Simulation summary

According to PBEsol+SOC, a (0001)-oriented rhombohedral antimony surface (space group R-3m, No. 166) (d_slab = 11.0 Å) (remark: doubtful: the k-mesh, or the interpolation on it, may be too coarse) has a density of states within about 0.2 eV of the Fermi level of 0.089 states/eV per atom. According to PBEsol, the (11-20) surface of CoCu (space group P-6m2) (8.6 Å film) has a density of states within about 0.2 eV of the Fermi level of 1.088 states/eV per atom, a spin polarisation near the Fermi level of -67.03 % and a largest spin moment on one atom of 1.792 μB. According to PBE, a (010)-oriented PdNiGe₂ surface (space group P2₁/m, No. 11) (d_slab = 7.0 Å) has a density of states within about 0.2 eV of the Fermi level of 0.504 states/eV per atom. At the r2SCAN+rVV10 level, a (010)-oriented Ta₂W₂Mo surface (space group Cm, No. 8) (d_slab = 4.5 Å) shows a density of states within about 0.2 eV of the Fermi level of 1.184 states/eV per atom. At the PBE level, a (100)-oriented monoclinic cobalt monogermanide surface (d_slab = 11.6 Å) shows a density of states within about 0.2 eV of the Fermi level of 0.750 states/eV per atom. At the PBEsol level, a (110)-oriented face-centered cubic platinum surface (d_slab = 5.6 Å) shows a density of states within about 0.2 eV of the Fermi level of 1.954 states/eV per atom. According to PBEsol, the (100) surface of PtPdSi2 (space group Pmn21) (5.3 Å film) has a density of states within about 0.2 eV of the Fermi level of 0.455 states/eV per atom. According to r2SCAN+SOC, a (11-20)-oriented Li₄Ag₂InBi surface (space group R3m, No. 160) (d_slab = 11.6 Å) has a density of states within about 0.2 eV of the Fermi level of 0.272 states/eV per atom. According to PBEsol, a film with its surfaces parallel to the (001) planes of MgAg₂ (~10 Å slab cut parallel to the {0001} planes of the hexagonal parent structure) has a density of states within about 0.2 eV of the Fermi level of 0.313 states/eV per atom. According to PBEsol, the (110) surface of TiMoN (space group Imma) (7.4 Å film) has a density of states within about 0.2 eV of the Fermi level of 0.676 states/eV per atom. According to RPBE, the (010) surface of CoNiGe2 (space group Pmn21) (16.0 Å film) has a density of states within about 0.2 eV of the Fermi level of 0.684 states/eV per atom. At the PBE level, an atomically thin sheet of TaMoS₄ (space group Pmmn, No. 59) (1-layer) shows a density of states within about 0.2 eV of the Fermi level of 0.442 states/eV per atom.